When the reaction [C2H3O2]* + Hf(NMe2)4 → NMe2* + [C2H3O2]Hf(NMe2)3 (Hf(NMe2)4 = tetrakis(dimethylamido)hafnium) at a full inhibitor layer of acetic acid (bound by AcOH + OH* → C2H3O2* + H2O; 0.7 per nm²) on methylated amorphous SiO2 (a model of SiOCH), with 2.8 Si-CH3 and 1.4 OH per nm² (1.45 nm² cell) is calculated with r²SCAN+rVV10 (remark: not checked against measurements; one patch of a glass that a learned potential made; the slab may have a lower form), the reaction energy from the separated reactants to the separated products is -0.85 eV.
We ran r²SCAN+rVV10//rev-vdW-DF2 on cyclo[CH(CH2CH3)CH2CH2CH2CH2CH2]* + * → cyclo[C(CH2CH3)CH2CH2CH2CH2CH2]* + H* over Ru(10-15) (remark: not checked against measurements) and found that its reaction energy with each species adsorbed separately is -0.25 eV.
We ran rev-vdW-DF2//r²SCAN+rVV10 on the reaction [S]* + Hf(OiPr)4 → OiPr* + [S]Hf(OiPr)3 (Hf(OiPr)4 = tetraisopropoxohafnium) at a full inhibitor layer of butanethiol (bound by BuSH → C4H9* + S* + ½ H2; 2.7 per nm²), less one molecule per cell, on W(110) (clean surface) (surface cell area 1.48 nm²) (remark: not checked against measurements) and found that its reaction energy from the separated reactants to the separated products is 3.70 eV.
We ran RPBE//r²SCAN+rVV10 on the etch step *IrBr + *Br → IrBr2(g) (the Ir is an adatom, and takes Br from the terrace) on Ir(111) with 1.0 Br/nm² on the terrace (1.02 nm² supercell) (remark: not checked against measurements; the open-shell product is less sure) and found that its ΔE_rxn (to separated products) is 3.42 eV and its energy of the desorbed gaseous product relative to its adsorbed state is 3.30 eV.
We ran r²SCAN+rVV10//rev-vdW-DF2 on CH2C(C)OH(a) → CHC(C)OH(a) + H(a) on the Rh(211) facet (remark: not checked against measurements; the slab's lower magnetic state isn't used) and found that its reaction energy with each species adsorbed separately is -0.51 eV.
We ran optB88-vdW//rev-vdW-DF2 on the surface reaction BH3* + I* ⟶ BH2* + HI* on the Mo(321) slab (remark: not checked against measurements) and found that its reaction energy with each species adsorbed separately is 1.82 eV.
When the etch step (*Si)SiCl3 + *Si-Cl → *Si-*Si + SiCl4(g), where the two that stay were already bonded before the step (SiCl4 leaving, with a neighbour's Cl; once the site has reacted with 2 HCl) on dimer-reconstructed Si(100)-(2×1) surface with each dimer atom capped by one Cl (1.18 nm² supercell) is calculated with RPBE//r²SCAN+rVV10 (remark: not checked against measurements; includes the strain of a crowded layer), the ΔE to the adsorbed final state, prior to desorption is -0.46 eV.
When CH2NH(a) → CHNH(a) + H(a) on the Cu(111) facet is calculated with RPBE//rev-vdW-DF2 (remark: not checked against measurements), the reaction energy with each species adsorbed separately is 0.73 eV.
We ran optB88-vdW//rev-vdW-DF2 on dissociation of adsorbed CHNH2 into CHNH* and H* on Si-terminated C54 TiSi2(111) (remark: not checked against measurements) and found that its reaction energy with each species adsorbed separately is -0.49 eV.